1. V_O–N pair near the orthorhombic Hf$_{0.5}$Zr$_{0.5}$O$_2$(100)/amorphous Al$_2$O$_3$ heterointerface, a-Al$_2$O$_3$ side of interface 1, d = 0.7 Å: r2SCAN meta-GGA (remark: one site in one model; the defect moves or rebonds away from this site; includes a wider rearrangement of the stack; the same calculation in HSE06 missed its lab check) (+2/+1) charge transition level above the VBM of orthorhombic Hf$_{0.5}$Zr$_{0.5}$O$_2$ 1.08 eV, (+1/-1) charge transition level above the VBM of orthorhombic Hf$_{0.5}$Zr$_{0.5}$O$_2$ 1.87 eV
2. amorphous InGaZnO4, O atom (neighbours Ga at 1.81 Å (which has 4 O), Zn at 1.97 Å (5 O), In at 2.12 Å (4 O); 3.86 Å from the defect) at interstitial H (charge -1; as H on metal; nearest metals In at 1.8 Å, In at 2.2 Å, Zn at 2.4 Å, Ga at 3.1 Å and Ga at 3.3 Å): HSE06 on r2SCAN geometries (remark: such values missed their lab check; a learned potential made the glass; usually not the lowest form at this charge; includes a lasting rearrangement of the glass) ¹⁷O quadrupole coupling C_Q (eQV_zz/h) 5.58 MHz, EFG tensor asymmetry 0.41
3. (0001)-oriented β-Si$_3$N$_4$ with 6.0 NH$_2$ and 6.0 NH surface species per nm², band of the twist of NH2 bonded to two Si (mixed with the Mo-N stretch of N bonded to Mo and Si; one mode per cell) at the reacting site after the step N-MoF5* + NH3 → N-MoF4(NH2)* + HF (earlier: MoF6 binds at N-H and loses F as HF; one surface proton had also moved), 1.5 nm² surface cell: DFT (PBEsol) (remark: such values missed their lab check in r2SCAN+rVV10; the product may have lower forms) harmonic vibrational frequency 1115 cm-1
4. interstitially incorporated Au in amorphous HfO$_2$, E$_F$ = (E$_{VBM}$ + E$_{CBM}$)/2: DD-PBE0 on r2SCAN geometries (remark: not checked against measurements; a learned potential made the glass) charge state with the lowest formation energy 1 e
5. a-InZnO (In:Zn = 1:5), O atom (bonded to 3 In and 1 Zn; 2.74 Å from the defect) at an O vacancy with one H 2.6 Å away (charge +1; as H on metal; the missing O was bonded to 1 In and 3 Zn; the metals nearest to the vacant site are Zn at 2.4 Å, Zn at 2.6 Å, Zn at 2.7 Å, In at 2.9 Å and Zn at 3.1 Å): HSE06 on r2SCAN geometries (remark: such values missed their lab check; a learned potential made the glass; includes a lasting rearrangement of the glass) ¹⁷O quadrupole coupling C_Q (eQV_zz/h) -2.60 MHz
6. AlN, $\mathrm{Si_{Al}}$-$\mathrm{Sc_{Al}}$ complex, charge 0, spin 1/2, about C1 symmetry, nucleus: Al with 4 N at 1.87 to 1.90 Å, 5.29 Å from the atom with the most spin: PBEsol on HSE06 geometries (remark: the isotropic part lacks core polarization) isotropic hyperfine parameter a for ²⁷Al 33.7 MHz, ²⁷Al anisotropic hyperfine constant b (A∥ = a + 2b) 0.67 MHz
7. interstitial H near the interface of SiO$_2$ with Al$_{0.25}$Ga$_{0.75}$N of either polarity, 2.6 Å into the Al0.25Ga0.75N from interface 2, the N face, (000-1), of Al0.25Ga0.75N against SiO2, bonded to 1 N at charge +1, bonded to 3 Al at charge -1, Fermi level at the VBM of Al0.25Ga0.75N, against H2 molecules: HSE06 hybrid DFT (remark: one site in one model; not checked against measurements) formation energy (q = +1) -1.64 eV
8. a Ga dangling bond (backed by three N) near the interface of SiO2 on the polar faces of GaN, 0.7 Å into the GaN from interface 1, the Ga face, (0001), of GaN against SiO2, total charge 0, reaction: among the atoms of Ga-H + H2O, a step that breaks Ga-H and O-H and forms Ga-O, Ga-H and H-H: HSE06 hybrid DFT (remark: one path at one site in one model; not checked against measurements) energy of reaction (final minus initial state) 1.01 eV
9. GaP, $\mathrm{As_{Ga}}$ center, charge -1, spin 1/2, about C3v symmetry, nucleus: Ga with 4 P at 2.35 to 2.36 Å, 6.97 Å from the atom with the most spin, mean of 3 alike: HSE06 hybrid DFT (remark: the isotropic part lacks core polarization) isotropic hf interaction constant a of ⁶⁹Ga 27.3 MHz, Ga-69 dipolar hyperfine constant A$_{dip}$ (A∥ = A$_{iso}$ + 2A_dip) 1.11 MHz
10. clean TiN(100) surface, ordered monolayer of the alkyne C20H38 (R-C≡CH → RCC* + ½ H2, R = octadecyl): r2SCAN+rVV10 on rev-vdW-DF2 geometries (remark: not checked against measurements; a small difference, which magnifies errors) differential reaction energy per molecule from 3.20 to 3.74 molecules/nm² (negative = favorable) -1.8 eV, differential reaction energy per molecule from 3.74 to 4.48 molecules/nm² (negative = favorable) -1.8 eV
11. a-InGaO (In:Ga = 2:1), Ga atom (bonded to 5 O; to 4 O without the defect; 2.58 Å from the defect) at an O vacancy holding one H (charge -1; as H on metal; the missing O was bonded to 2 In and 2 Ga; nearest metals In at 1.6 Å, In at 2.0 Å, Ga at 2.2 Å, Ga at 3.0 Å and Ga at 3.3 Å): r2SCAN meta-GGA (remark: such values missed their lab check; a learned potential made the glass; it may ionize in a larger cell; metals trap two of the electrons, and in HSE06 such forms are almost never as stable as charge +1; includes a lasting rearrangement of the glass) ⁷¹Ga C_Q 28.4 MHz, EFG tensor asymmetry 0.45
12. amorphous Al2SiO5, reaction Al-O + H2 → Al-H + H-O of one molecule with one Al-O bond, at one 1.87 Å bond picked as typical, with the attacked Al bonded to 5 O, and the leaving O to 4 Al at angles of 84°, 123° and 138° to the bond: PBE0-D3(BJ) on r2SCAN+rVV10 geometries (remark: a learned potential made the glass) calculated E$_g$(Γ) before the molecule arrives 6.47 eV, calculated cell bandgap at the Γ point with the molecule adjacent, prior to reaction 6.56 eV, calculated electronic gap of the cell at k = 0 in the transition state (TS) 5.69 eV, calculated supercell band gap at Γ in the product state 6.62 eV
13. the gas-phase oxidative addition Rh(EtCp) + HF → RhH(EtCp)F: PBE0-D3(BJ)//ωB97X-D3(BJ) (remark: the same calculation in ωB97M-V missed its lab check on activation energies) activation enthalpy at 298 K relative to the separated reactants on the triplet surface 32.0 kJ/mol
14. V_N–O complex near the Si(001)/Si$_3$N$_4$ interface, a-Si$_3$N$_4$ side of interface 1, d = 0.3 Å: HISS (remark: one site in one model; the carrier is trapped on other atoms nearby; the defect moves or rebonds away from this site; includes a wider rearrangement of the stack; not checked against measurements) binding energy with respect to atomic O (positive = exothermic binding), q = 0 → 0 9.10 eV
15. homogeneous gas reaction in which HfF$_4$ and SiH$_2$I$_2$ swap ligands to yield HfF$_3$I and SiH$_2$FI: transition-state theory with Eckart tunneling on ωB97M-V//ωB97X-D3(BJ) (remark: not checked against measurements) log₁₀ of the second-order rate constant (cm³ molecule⁻¹ s⁻¹) in the infinite-pressure limit at 100 °C -19.3, log₁₀ of the second-order rate constant (cm³ molecule⁻¹ s⁻¹) in the infinite-pressure limit at 200 °C -18.3, log₁₀ of the second-order rate constant (cm³ molecule⁻¹ s⁻¹) in the infinite-pressure limit at 300 °C -17.6, log₁₀ of the second-order rate constant (cm³ molecule⁻¹ s⁻¹) in the infinite-pressure limit at 400 °C -17.1
16. SiH(ads) → H(ads) + Si(ads) on CoSi$_2$(110) (Co/Si termination): harmonic transition-state theory on rev-vdW-DF2 (remark: this method missed its lab check on barriers) 200 °C forward rate constant, log10(k/s⁻¹) 7.0, 300 °C forward rate constant, log10(k/s⁻¹) 8.1, 400 °C forward rate constant, log10(k/s⁻¹) 8.9, log10(k$_{rev}$/s⁻¹) at 300 °C, per site at unit coverages 11.2
17. antipolar orthorhombic (Pbca) HfO2 with Mg on 6.25% of the cation sites and Mo on 6.25% of the cation sites, stress-free, one quasi-random Hf28Mg2Mo2O64 cell: r2SCAN+rVV10 (remark: not checked against measurements) energy referenced to the polar Pca21 structure -11.3 meV per formula unit
18. orthorhombic (Pca2_1) Hf$_{0.5}$Zr$_{0.5}$O$_2$(001) ferroelectric capacitor with Ti-terminated TiN(111) electrodes at zero bias, 8 cation planes thick, ordered alloy, rock-salt TiN strained to fit the film, single domain, polarization counted from cubic fluorite, with Ge in place of all the outermost cations at its top interface, polarized toward the top interface: RPBE on r2SCAN+rVV10 geometries (remark: not checked against measurements; an interface reacted; the reference film became distorted at an interface) n-type Schottky barrier shift at the top interface with respect to the stoichiometric case 1.26 eV
19. ZnSe, $\mathrm{Va_{Zn}}$ center, net spin moment: 1 μB for charge +1, 0 μB for charge 0: DD-r2SCAN (remark: the same atoms are lower as another defect; such values missed their lab check) E$_{em}$ for electron capture at q = +1 (vertical, if radiative) 2.22 eV, vertical excitation energy from the VBM to the defect level, initial charge state +1 0.59 eV
20. a-GaZnO (Ga:Zn = 5:1), O atom (bonded to 2 Ga and 1 Zn; 2.53 Å from the defect) at an O vacancy holding two H (charge 0; as two H on metals; the missing O was bonded to 3 Ga; nearest metals Ga at 1.8 Å, Ga at 2.1 Å, Ga at 2.2 Å, Ga at 3.1 Å and Zn at 3.4 Å): r2SCAN meta-GGA (remark: such values missed their lab check; a learned potential made the glass) ¹⁷O quadrupole coupling C_Q (eQV_zz/h) 5.32 MHz, EFG tensor asymmetry 0.76
21. β-Ga$_2$O$_3$, $\mathrm{Va_{Ga}}$-$\mathrm{N_{O}}$ complex, mean bond lengths 1.84 Å to the 4 O neighbours of the Ga site and 1.87 Å to the 3 Ga neighbours of the O site, net magnetization 1 μB at charge -1 and 0 μB at charge -2, metastable configuration of charge -2: HISS + one-dimensional multiphonon theory with HSE06 coupling (remark: one charge is never the lowest (negative U); such values missed their lab check badly, and real capture can be far faster) direct multiphonon electron capture cross-section at room temperature, charge state -1 2e-19 cm²
22. the reaction CH3CH(CH3)OH* → CH3CH(CH2)OH* + H* on Ru(0001) precovered with 0.6 cymene per nm², 1.59 nm² cell, cymene: p-cymene: r2SCAN+rVV10//rev-vdW-DF2 (remark: the same calculation in rev-vdW-DF2 missed its lab check on clean surfaces' barriers; the clean surface's cell may differ in width) transition-state energy relative to that on the clean surface, both referenced to the gas phase 0.18 eV
23. Hf$_{0.5}$Zr$_{0.5}$O$_2$ in the monoclinic P21/c phase with cation-site fractions of 3.12% Ga and 3.12% Sc and a compensating O-site vacancy fraction of 1.56%, fully relaxed Hf$_{15}$Zr$_{15}$GaScO$_{63}$ supercell, one special quasi-random structure: r2SCAN+rVV10 average Bader charge per Sc atom 2.13 e
24. Mo$_2$C (Pbcn, no. 60), $\mathrm{Hf_{Mo}}$ center: r2SCAN meta-GGA (remark: not checked against measurements) defect formation energy of dissolved Hf, chemical potentials fixed by bulk Hf and bulk Mo -1.14 eV
25. Pca2₁ ZrO$_2$ with 12.5% Y on cation sites, compensated by vacancies on 3.12% of O sites, lattice-matched to the polar phase's (001) plane under 0% biaxial strain, own minimum-energy orientation, cation disorder from a single Zr$_{28}$Y$_4$O$_{62}$ SQS: r2SCAN+rVV10 average Bader charge per Y atom 2.26 e, average Bader charge per Zr atom 2.68 e, average Bader charge per O atom -1.35 e
26. amorphous phase of In-Ga-Zn-O with 5:1:6 cation stoichiometry, O vacancy holding one H (charge 0; as H on metal; the missing O was bonded to 2 In and 2 Zn; nearest metals In at 1.7 Å, In at 2.1 Å, Zn at 2.5 Å, Zn at 2.7 Å and Zn at 2.9 Å): HSE06 on r2SCAN geometries (remark: not checked against measurements; a learned potential made the glass; it may ionize in a larger cell; this form is never the stable one in HSE06) standard deviation of the complete electron paramagnetic resonance line shape from hyperfine coupling to indium, gallium and hydrogen nuclei 469.9 mT, standard deviation of the complete electron paramagnetic resonance line shape from hyperfine coupling to all indium, gallium and hydrogen nuclei but the single largest contributor 42.2 mT, fractional spin participation ratio in a supercell of approximately 160 atoms 0.035
27. reaction HfCp2(NH)* → HfCp2N* + H* on Hf/N-terminated HfN(100): harmonic transition-state theory on RPBE//rev-vdW-DF2 (remark: an adsorbate's ring lies on the surface, and has nearly left its metal) 200 °C forward rate constant, log10(k/s⁻¹) -6.2, 300 °C forward rate constant, log10(k/s⁻¹) -2.9, 400 °C forward rate constant, log10(k/s⁻¹) -0.6, log10(k$_{rev}$/s⁻¹) at 300 °C, per site at unit coverages -2.4
28. the gas-phase ligand exchange WH2Cl3 + BH3 → WH3Cl2 + BH2Cl: collision-limit rate theory on PBE0-D3(BJ)//ωB97X-D3(BJ) (remark: not checked against measurements; no saddle was found, and the real rate may be far lower; a structure keeps a stray imaginary mode; strong spin-orbit coupling is left out) log10 of an upper limit on the rate constant (cm³ molecule⁻¹ s⁻¹) at 100 °C in the high-pressure limit -9.9, log10 of an upper limit on the rate constant (cm³ molecule⁻¹ s⁻¹) at 200 °C in the high-pressure limit -9.7, log10 of an upper limit on the rate constant (cm³ molecule⁻¹ s⁻¹) at 300 °C in the high-pressure limit -9.6, log10 of an upper limit on the rate constant (cm³ molecule⁻¹ s⁻¹) at 400 °C in the high-pressure limit -9.5
29. CuAu-I ordered InGaAs2 (P-4m2), Be on Ga's site next to Te on As's site, In and Ga in alternate (001) planes (the real alloy is mostly random), charge 0, Cs symmetry, atom: the defect's Be, with 3 As and 1 Te as neighbours: r2SCAN meta-GGA largest principal self-force constant with all other atoms frozen 6.73 eV/Å², intermediate principal value of the onsite force-constant tensor Φ$_{ii}$ (all other atoms clamped) 6.57 eV/Å², on-site force constant along the softest direction (all other atoms fixed) 4.03 eV/Å²
30. Si(CH$_3$)$_2$(NH$_2$)-NHSiH$_3$ + OH⁻ + N(CH$_3$)$_4$⁺ reaction (aqueous, Si-N cleavage, SiCN cluster model), associative mechanism, 3 additional explicit waters, preformed etchant complex at 1 mol/L: ωB97M-V/SMD//B3LYP-D4 (remark: this method missed its lab check; ωB97M-V's Si-N barriers are far below those from measured etch rates) gas-phase electronic contribution to the activation free energy at 25 °C -36.5 kJ/mol, implicit solvation term in ΔG‡ (25 °C) 45.3 kJ/mol, zero-point energy contribution to the Gibbs free energy of activation at 25 °C 9.7 kJ/mol, thermal enthalpy contribution to ΔG‡ at 25 °C -4.7 kJ/mol, ΔG‡ − ΔH‡ at 25 °C (entropic term, −TΔS‡) 65.7 kJ/mol
31. As dangling bond (backed by two Ga and one As) with Se in place of the As near the interface of Al2O3 on As-terminated GaAs(001), in the GaAs layer, 1.2 Å from its lower arsenic-terminated (001) boundary with Al$_2$O$_3$ (interface 2): r2SCAN meta-GGA (remark: one site in one model; the same calculation in HSE06 missed its lab check) 0/-1 trap level above the GaAs valence band edge 0.67 eV, -1/-2 trap level above the GaAs valence band edge 0.79 eV
32. H-terminated Si(110) (one H per surface Si atom), etch step (*Si)Si(OH)3 + H2O2(g) → *Si(OH) + Si(OH)4(g) (H2O2 breaking the last Si-Si back bond; once the site has reacted with 2 H2O), cell area 1.25 nm²: HSE06-D3(BJ)//r2SCAN+rVV10 with a ωB97M-V cluster correction (remark: not checked against measurements) binding energy of the reactant to the surface (negative if bound) -0.50 eV